DFT results

With LAK on r²SCAN geometries, we obtain for an O atom (bonded to 3 Ga; to 4 Ga without the defect; 3.92 Å from the defect) at interstitial H (charge -1; as H on metal; nearest metals Ga at 1.6 Å, Ga at 1.9 Å, Ga at 2.9 Å, Ga at 3.0 Å and Ga at 3.4 Å) in Ga2O3 in the amorphous phase (remark: such values missed their lab check; a learned potential made the glass; usually not the lowest form at this charge; includes a lasting rearrangement of the glass; the sign means little, as η is near 1) a quadrupole coupling C_Q of ¹⁷O of 3.59 MHz.
Calculations on an O atom (bonded to 2 Ga and 2 Zn; to 2 Ga and 1 Zn without the defect; 2.56 Å from the defect) at interstitial H (charge -1; as H on metal; nearest metals Ga at 1.5 Å, Zn at 2.8 Å, Zn at 2.9 Å, Ga at 3.1 Å and Ga at 3.2 Å) in a-GaZnO (Ga:Zn = 1:1) with r²SCAN (remark: such values missed their lab check; a learned potential made the glass; usually not the lowest form at this charge) yield a quadrupole coupling C_Q of ¹⁷O of -2.28 MHz and a field-gradient asymmetry η of 0.39.